Relaxed structures from a DFT study of Si on Ga's site near the interface of SiO2 on the polar faces of GaN

They can include metastable forms and reference structures, such as a clean host or a free molecule. Learned potentials proposed many of the starting structures, and made any amorphous part.

A periodic cell (Ga157H12N150O146Si67, net moment 1 μB), relaxed in HSE06:
532
Lattice="11.0371 11.4701 0 -11.9201 11.4701 0 0.483 -0.349 25.1699" pbc="T T T"
N -9.175 8.862 0.448
N 2.304 8.861 0.446
N -3.021 7.218 0.515
N -3.461 18.686 0.513
N -6.887 11.128 0.619
N 4.593 11.128 0.616
N -2.099 4.197 0.71
N 3.222 5.745 0.724
N 0.119 6.493 0.728
N -6.068 8.024 0.7
N 5.411 8.022 0.699
N -2.54 15.667 0.712
N 2.781 17.215 0.726
N -0.323 17.963 0.729
N -0.769 9.577 0.835
N -5.673 16.361 0.753
N 5.805 16.362 0.753
N -1.211 21.046 0.837
N -1.168 1.201 0.918
N 1.009 3.48 0.86
N -3.761 10.365 0.859
N 7.719 10.365 0.857
N -10.03 11.943 0.856
N 1.449 11.942 0.856
N -1.61 12.672 0.917
N -4.726 13.408 0.912
N 6.753 13.407 0.911
N 0.567 14.951 0.86
N -7.811 14.203 0.977
N 3.667 14.202 0.974
Ga -7.406 9.361 1.228
Ga 4.071 9.361 1.221
Ga -3.467 5.446 1.27
Ga 1.881 7.075 1.272
Ga -1.225 7.748 1.261
Ga -4.281 8.559 1.333
Ga 7.2 8.558 1.326
Ga -10.45 10.101 1.322
Ga 1.029 10.101 1.322
Ga -3.909 16.916 1.27
Ga 1.439 18.545 1.273
Ga -1.667 19.218 1.262
Ga -2.504 2.445 1.444
Ga 2.762 4.007 1.444
Ga -0.357 4.752 1.369
Ga 4.996 6.211 1.373
Ga -5.164 11.596 1.397
Ga 6.315 11.595 1.396
Ga -8.203 12.365 1.364
Ga 3.276 12.364 1.362
Ga -2.945 13.915 1.445
Ga 2.321 15.476 1.443
Ga -0.798 16.222 1.37
Ga 4.555 17.684 1.378
Ga 0.562 1.715 1.505
Ga -2.025 10.901 1.5
Ga 9.453 10.901 1.501
Ga 0.121 13.184 1.504
Ga -6.043 14.668 1.534
Ga 5.435 14.668 1.532
N -1.23 7.785 3.249
N -7.391 9.327 3.227
N 4.088 9.327 3.219
N -0.335 4.733 3.325
N -3.423 5.506 3.259
N -6.496 6.265 3.318
N 4.982 6.263 3.313
N 1.897 7.056 3.256
N -4.292 8.545 3.285
N 7.189 8.544 3.278
N -10.46 10.079 3.284
N 1.021 10.077 3.284
N -8.245 12.37 3.341
N 3.235 12.367 3.34
N -0.777 16.203 3.327
N -3.866 16.977 3.264
N 1.453 18.526 3.256
N -1.674 19.254 3.251
N 0.58 1.687 3.425
N 2.764 3.989 3.377
N -2.063 10.854 3.423
N 9.413 10.854 3.425
N -5.171 11.601 3.355
N 6.307 11.597 3.356
N 0.139 13.156 3.423
N -2.972 13.918 3.396
N 8.507 13.918 3.395
N -6.055 14.674 3.448
N 5.422 14.67 3.443
N 2.322 15.456 3.374
Ga 0.117 6.532 3.906
Ga -2.975 7.27 3.94
Ga -6.068 8.058 3.926
Ga 5.41 8.058 3.902
Ga -9.133 8.824 3.934
Ga 2.348 8.825 3.933
Ga -0.737 9.549 3.95
Ga -0.325 18.002 3.907
Ga -3.418 18.741 3.94
Ga -1.18 21.019 3.948
Ga -1.194 1.179 4.027
Ga 0.996 3.483 4
Ga -2.108 4.251 3.965
Ga -5.166 5.007 3.982
Ga 3.214 5.781 3.952
Ga -3.845 10.323 3.975
Ga 7.632 10.321 3.974
Ga -6.938 11.087 3.965
Ga 4.54 11.084 3.964
Ga -10.012 11.855 3.969
Ga 1.467 11.854 3.968
Ga -1.634 12.648 4.027
Ga -4.733 13.38 4.015
Ga 6.745 13.38 4.011
Ga -7.84 14.159 4.006
Ga 3.638 14.156 4.007
Ga 0.555 14.952 4
Ga -2.548 15.72 3.965
Ga -5.61 16.479 3.985
Ga 2.771 17.249 3.952
N 0.997 3.467 5.93
N -2.11 4.249 5.914
N 3.235 5.772 5.904
N 0.127 6.526 5.876
N -2.975 7.281 5.901
N -6.056 8.053 5.897
N 5.424 8.053 5.867
N -9.132 8.831 5.895
N 2.36 8.831 5.898
N -0.726 9.559 5.901
N -3.843 10.328 5.929
N 7.628 10.317 5.935
N -6.935 11.093 5.927
N 4.542 11.079 5.93
N -10.028 11.854 5.921
N 1.453 11.852 5.918
N 6.729 13.387 5.944
N 0.552 14.935 5.929
N -2.554 15.721 5.915
N -5.625 16.487 5.939
N 5.86 16.476 5.927
N 2.782 17.235 5.897
N -0.323 17.997 5.88
N -3.427 18.755 5.911
N -1.176 21.029 5.9
N -1.636 12.637 5.972
N 9.841 12.634 5.972
N -4.751 13.395 5.95
N -7.845 14.168 5.955
N 3.633 14.159 5.955
Ga -0.333 4.736 6.53
Ga 1.902 7.044 6.505
Ga -1.209 7.794 6.536
Ga -2.061 10.82 6.545
Ga 9.411 10.819 6.541
Ga -2.982 13.925 6.536
Ga 8.494 13.926 6.535
Ga -0.775 16.204 6.53
Ga 1.46 18.51 6.504
Ga -1.657 19.266 6.536
Ga 0.592 1.676 6.564
Ga 2.75 4 6.553
Ga -3.428 5.513 6.592
Ga 4.985 6.298 6.562
Ga 7.165 8.545 6.558
Ga -4.292 8.55 6.569
Ga -7.369 9.313 6.573
Ga 4.124 9.299 6.565
Ga 1.021 10.081 6.578
Ga -5.166 11.603 6.567
Ga 6.307 11.603 6.566
Ga -8.271 12.366 6.554
Ga 3.209 12.356 6.56
Ga 0.154 13.143 6.566
Ga -6.067 14.695 6.555
Ga 5.413 14.689 6.553
Ga 2.307 15.463 6.556
Ga -3.868 16.981 6.59
Ga 4.539 17.744 6.571
Ga 0.57 21.553 6.573
N 1.932 7.05 8.425
N 1.474 18.513 8.431
N 0.604 1.668 8.519
N 2.732 4.029 8.492
N -0.337 4.715 8.47
N -1.214 7.797 8.486
N -4.283 8.558 8.532
N -7.356 9.315 8.546
N 1.051 10.075 8.545
N -2.034 10.805 8.492
N 9.412 10.791 8.489
N -5.157 11.617 8.522
N 6.314 11.602 8.512
N 3.214 12.33 8.504
N -8.279 12.375 8.504
N 0.17 13.131 8.52
N -3.001 13.925 8.462
N 8.476 13.921 8.459
N -6.084 14.734 8.502
N 5.398 14.695 8.496
N 2.277 15.468 8.493
N -0.784 16.183 8.471
N 4.542 17.741 8.532
N -1.694 19.271 8.491
N 0.564 21.559 8.548
N -3.449 5.508 8.553
N 5.026 6.42 8.567
N 7.053 8.515 8.563
N 4.242 9.202 8.563
N -3.893 16.979 8.55
Ga 0.16 6.522 8.999
Ga -1.65 12.64 9.008
Ga 9.818 12.636 9.005
Ga -0.299 17.99 8.996
Ga -2.108 4.218 9.126
Ga -6.934 11.133 9.119
Ga -4.761 13.43 9.125
Ga 6.717 13.416 9.124
Ga -7.872 14.203 9.059
Ga 3.609 14.175 9.056
Ga -2.549 15.688 9.126
Ga 1.886 20.263 9.137
Ga 0.977 3.464 9.182
Ga 3.208 5.796 9.174
Ga -2.967 7.283 9.195
Ga -6.019 8.023 9.202
Si 5.449 8.039 9.195
Ga 2.369 8.78 9.18
Ga -0.711 9.537 9.206
Ga -3.8 10.343 9.161
Ga 7.646 10.345 9.159
Ga 4.558 11.089 9.164
Ga -10.016 11.864 9.224
Ga 1.472 11.853 9.23
Ga 0.534 14.923 9.183
Ga -5.651 16.482 9.249
Ga 5.818 16.451 9.238
Ga 2.767 17.235 9.172
Ga -3.436 18.744 9.203
Ga -1.182 21.011 9.208
N 0.22 6.516 10.861
N 9.789 12.648 10.878
N -1.69 12.654 10.882
N -7.935 14.227 10.939
N 3.539 14.223 10.936
N -0.227 17.991 10.859
N 5.505 8.02 10.966
N -2.123 4.203 11.061
N 3.223 5.761 11.082
N 2.386 8.796 11.079
N -3.738 10.37 11.105
N 7.733 10.372 11.089
N -6.947 11.149 11.099
N 4.536 11.139 11.089
N -4.8 13.429 11.07
N 6.684 13.432 11.063
N -2.57 15.678 11.06
N 2.78 17.234 11.094
N 1.928 20.27 11.083
N 0.895 3.426 11.199
N -2.971 7.269 11.169
N -5.997 8.051 11.219
N -0.687 9.485 11.237
N 0.449 14.897 11.2
N -5.707 16.426 11.243
N 5.771 16.424 11.247
N -3.415 18.74 11.166
N -1.134 20.954 11.242
N -9.992 11.874 11.275
N 1.484 11.87 11.274
Ga -7.354 9.339 11.46
Ga -0.377 4.844 11.598
Ga -0.82 16.311 11.595
Ga 0.429 1.569 11.69
Ga -1.129 7.597 11.658
Ga -1.935 10.905 11.665
Ga 9.53 10.905 11.663
Ga -5.122 11.629 11.686
Ga 6.331 11.632 11.674
Ga -8.176 12.516 11.724
Ga 3.315 12.496 11.707
Ga -0.006 13.035 11.692
Ga -3 13.883 11.651
Ga 8.476 13.881 11.653
Ga -6.206 14.589 11.717
Ga 5.272 14.583 11.716
Ga -1.577 19.065 11.662
Ga 2.713 4 11.776
Ga -3.461 5.447 11.763
Ga 1.899 7.021 11.771
Ga 7.236 8.623 11.81
Ga 4.132 9.327 11.828
Ga 2.272 15.46 11.778
Ga -3.905 16.92 11.766
Ga 1.448 18.468 11.771
Ga 4.909 6.293 11.894
Ga -4.208 8.621 11.874
Ga 1.118 10.013 11.91
Ga 0.651 21.504 11.916
Ga 4.468 17.735 11.952
O -0.857 6.041 13.048
O -1.301 17.514 13.045
O -0.966 11.81 13.167
O 10.532 11.799 13.159
O -7.043 13.522 13.197
O 4.433 13.544 13.198
H 2.73 3.924 13.304
H 1.678 6.898 13.281
H 2.272 15.408 13.308
H 1.222 18.413 13.285
O -5.276 11.315 13.426
O 6.265 11.428 13.434
O -2.977 13.472 13.415
O 8.534 13.468 13.415
O -3.296 5.307 13.552
O 7.324 8.973 13.599
O -3.738 16.775 13.552
O 4.79 6.449 13.719
O -4.075 8.954 13.663
O -9.992 9.768 13.657
O 1.435 9.755 13.672
O 4.34 17.853 13.777
Si -1.877 5.575 14.237
Si -2.096 12.408 14.235
Si 9.397 12.39 14.232
Si -2.32 17.05 14.238
Si -4.404 10.37 14.384
Si 7.062 10.392 14.353
O -2.982 11.134 14.725
O 8.523 11.095 14.703
Si -6.968 13.885 14.803
Si 4.509 13.897 14.803
Si -9.096 9.487 14.95
Si 2.366 9.485 14.944
O -5.872 15.099 14.878
O 5.614 15.102 14.887
O 2.712 19.539 14.926
O -1.341 4.246 14.957
O 3.114 8.055 14.96
O -7.932 10.627 14.978
O 3.519 10.635 14.989
O -1.78 15.727 14.964
Si 3.936 6.677 15.079
Si 3.484 18.133 15.117
O 2.859 5.454 15.26
O -1.862 6.816 15.276
O -8.419 14.357 15.331
O 3.06 14.39 15.324
O 2.366 16.953 15.311
O -2.307 18.298 15.268
O -0.885 1.67 15.449
O -1.339 13.156 15.449
O 0.98 3.504 15.655
O -5.368 10.244 15.694
O 6.1 10.26 15.662
O -6.494 12.659 15.729
O 4.961 12.668 15.733
O 0.532 14.973 15.685
Si -0.584 3.197 15.917
Si 2.493 4.019 15.901
Si -1.033 14.675 15.93
Si 2.043 15.493 15.924
O -4.107 5.824 16.04
Si -6.733 11.072 15.976
Si 4.731 11.076 15.968
O -4.537 17.283 16.032
Si -5.144 15.763 16.167
Si 6.336 15.769 16.175
O 1.509 9.572 16.302
O 1.074 21.031 16.298
Si -2.96 6.928 16.443
Si -3.402 18.398 16.438
O -6.693 6.757 16.53
O 4.808 6.754 16.489
O -3.296 8.502 16.671
O 8.18 8.502 16.663
O -4.024 14.739 16.705
O 7.464 14.753 16.709
O -0.994 9.858 16.868
O -1.432 21.325 16.857
O -6.292 15.896 17.304
O 5.188 15.896 17.314
O -1.123 3.333 17.456
O 2.603 4.141 17.484
Si -2.468 9.633 17.501
Si 0.482 9.584 17.511
Si 9.01 9.635 17.489
O -7.215 10.796 17.493
O 4.274 10.794 17.493
O -1.579 14.809 17.466
O 2.178 15.589 17.508
Si 0.04 21.05 17.507
O -3.381 10.954 17.694
O 8.095 10.954 17.683
Si 5.273 5.927 17.825
O -2.361 6.452 17.866
Si 4.832 17.389 17.853
O -2.802 17.923 17.861
Si -2.648 3.189 18.042
Si -3.105 14.657 18.045
O 0.523 8.161 18.309
O 0.082 19.627 18.301
O -10.581 10.784 18.526
O 0.894 10.787 18.534
O -4.873 6.41 18.688
O 6.602 6.421 18.666
O -3.346 13.277 18.828
O 8.144 13.275 18.818
Si 2.749 4.867 18.898
O 4.06 5.826 18.882
Si 2.308 16.328 18.916
O 3.624 17.28 18.914
O -2.11 9.187 19.022
O 9.373 9.191 19.009
Si -7.032 11.275 19.026
Si 4.449 11.28 19.024
Si -3.908 11.776 19.002
Si 7.572 11.778 18.993
Si -3.789 17.428 19.05
O -3.107 4.346 19.09
Si -3.339 5.952 19.06
O -3.57 15.82 19.083
O 1.462 5.794 19.215
O -5.494 11.732 19.172
O 5.986 11.743 19.171
O 1.02 17.263 19.211
O -7.923 12.607 19.278
O 3.553 12.61 19.278
Si 0.991 7.293 19.597
Si 0.545 18.76 19.592
O 2.925 3.642 19.918
O 2.467 15.111 19.945
O -7.448 10.03 20.004
O 4.034 10.036 20.006
Si -10.723 11.324 20.053
Si 0.754 11.321 20.061
O 2.268 8.038 20.244
O 1.817 19.509 20.243
O 1.651 1.393 20.267
O -3.318 11.079 20.347
O 8.161 11.079 20.337
O 1.208 12.859 20.28
Si -8.788 13.559 20.271
Si 2.688 13.555 20.279
Si -2.044 10.096 20.366
Si 9.436 10.097 20.356
O -3.326 18.082 20.444
O -2.874 6.607 20.452
O -0.777 11.085 20.497
O 10.704 11.086 20.487
O -0.697 18.597 20.643
O -0.247 7.13 20.653
Si -8.608 9.365 20.936
Si 2.875 9.367 20.937
O -9.788 10.463 21.043
O 1.689 10.456 21.047
Si -1.711 7.356 21.294
Si -2.16 18.827 21.285
O -2.004 8.94 21.479
O -2.447 20.412 21.469
O -7.965 13.658 21.656
O 3.519 13.654 21.66
O -6.574 11.517 22.353
O 4.911 11.516 22.353
O -8.237 8.923 22.462
O 3.246 8.925 22.463
O -1.83 6.758 22.821
Si -7.096 12.957 22.804
Si 4.387 12.954 22.807
O -2.276 18.226 22.812
O -5.754 8.968 23.43
O 5.729 8.967 23.429
O 4.933 4.501 23.506
O 1.135 7.65 23.526
O 4.491 15.971 23.506
O 0.692 19.122 23.529
O -1.688 2.242 23.628
O -3.112 4.421 23.649
O -0.418 4.607 23.556
O 2.336 5.048 23.571
O -5.888 13.726 23.572
O -2.129 13.713 23.629
O 5.592 13.725 23.575
O -0.861 16.08 23.558
O 1.895 16.519 23.573
O 1.119 1.183 23.75
O -4.506 6.574 23.666
O 6.973 6.572 23.664
O -3.553 15.892 23.651
O 4.274 6.925 23.82
O -3.164 8.644 23.843
O 8.32 8.641 23.842
Si 2.303 8.702 23.783
Ga -5.877 10.709 23.793
O -1.573 10.658 23.848
Ga 5.605 10.708 23.792
O 9.91 10.656 23.848
O -4.133 11.229 23.83
O 7.35 11.228 23.827
O 0.679 12.654 23.75
O 3.832 18.396 23.821
Si 1.862 20.172 23.785
Ga 0.773 5.902 23.936
Si -2.952 7.059 23.945
O -9.81 10.205 23.881
O 1.666 10.204 23.881
Ga 0.333 17.373 23.938
Si -3.392 18.525 23.941
O -8.227 12.525 23.953
O 3.255 12.518 23.953
Ga -5.314 15.481 23.968
Ga 6.164 15.483 23.969
Ga -0.625 0.897 24.112
Si -1.684 3.779 24.057
Si 3.783 5.394 24.098
Si -5.742 7.567 24.102
Si 5.738 7.565 24.1
Ga -1.066 12.368 24.112
Si -2.125 15.249 24.058
Si 3.342 16.865 24.099
Si -3.036 10.174 24.262
Si 8.446 10.172 24.26
Si -9.602 11.754 24.268
Si 1.877 11.752 24.268
H 1.503 3.076 25.009
H -0.343 9.349 24.99
H 1.06 14.546 25.008
H -0.785 20.818 24.992
H -4.271 13.023 25.058
H 7.208 13.022 25.056
H -7.248 13.869 25.132
H 4.229 13.868 25.129
